First-principles data

Calculations on BeZnS2 [P-4m2] (-1.2% uniaxial strain along [100]) with PBEsol yield a hole mass (harmonic mean over directions) of 0.430 m_e, an energy relative to the unstrained cell of 0.988 meV/atom and a uniaxial stress, positive in tension of -1.523 GPa.
Calculations on cubic K3Bi [Fm-3m] with GLLB-SC yield a hole mass (harmonic mean over directions) of 0.588 m_e.
Calculations on tetragonal rutile SnO2 (-1.5% biaxial strain in the (001) plane, other dimensions held) with PBEsol+SOC yield a hole mass (harmonic mean over directions) of 1.341 m_e.
With RPBE, we obtain for GeC [R-3m, #166] (-1.2% uniaxial strain along [0001]) a hole mass (harmonic mean over directions) of 0.286 m_e, an energy relative to the unstrained cell of 2.239 meV/atom and a uniaxial stress, positive in tension of -4.614 GPa.
With r2SCAN, we obtain for cubic Rb2Te (remark: doubtful) a hole mass (harmonic mean over directions) of 2.495 m_e.
Calculations on AlGa2N3 [I-4m2, #119] with PBEsol yield a hole mass (harmonic mean over directions) of 0.460 m_e, a shear modulus (Hill average) of 109.2 GPa, a Young's modulus (Hill average) of 275.9 GPa, an elastic constant C11 of 376.0 GPa and an elastic constant C12 of 55.32 GPa.
With vdW-DF-cx, we obtain for ScInN2 [R3m] (at 10 GPa) a hole mass (harmonic mean over directions) of 0.946 m_e.
Calculations on Li4ClF3 [Pm-3m, #221] with PBEsol yield a hole mass (harmonic mean over directions) of 1.234 m_e.
Calculations on half-Heusler NiTiGe with PBEsol yield a hole mass (harmonic mean over directions) of 0.877 m_e, a shear modulus (Hill average) of 90.35 GPa, a Young's modulus (Hill average) of 228.1 GPa, an elastic constant C11 of 263.8 GPa and an elastic constant C12 of 108.2 GPa.
Calculations on Li4IBr3 [Pm-3m] with vdW-DF (remark: doubtful) yield a hole mass (harmonic mean over directions) of 1.003 m_e.
With r2SCAN, we obtain for rock-salt CaO [Fm-3m] (+3.6% biaxial strain in the (001) plane, other dimensions held) a hole mass (harmonic mean over directions) of 0.907 m_e, an energy relative to the unstrained cell of 27.35 meV/atom and a mean in-plane stress, positive in tension of 8.275 GPa.
Calculations on La2O2Se [P-3m1, #164] (+1.5% uniaxial strain along [0001]) with LDA yield a hole mass (harmonic mean over directions) of 0.815 m_e.
Calculations on BN [P-6m2, #187] (-4.5% biaxial strain in the (0001) plane) with non-SCC DFTB+LJ (tight binding) (remark: doubtful) yield a hole mass (harmonic mean over directions) of 0.806 m_e.
With mBJ, we obtain for AlBNAs [R3m, #160] a hole mass (harmonic mean over directions) of 0.326 m_e.
With r2SCAN, we obtain for chalcopyrite GaLiTe2 [I-42d, #122] a hole mass (harmonic mean over directions) of 0.373 m_e.
With PBEsol, we obtain for ScAlN2 [R3m] (remark: doubtful) a hole mass (harmonic mean over directions) of 2.230 m_e.